DFT results

| crystal | space group | method | remark | mixing energy relative to Sc$_{3}$Ru$_{2}$Ga and Hf$_{3}$Ru$_{2}$Ga in the P4/mmm structure [meV atom⁻¹] |
|---|---|---|---|---|
| Hf$_{3}$Sc$_{3}$Ru$_{4}$Ga$_{2}$ intermetallic | I4/mmm, tetragonal | optB88-vdW | doubtful: it includes the strain energy of another functional's geometry | -49.26 |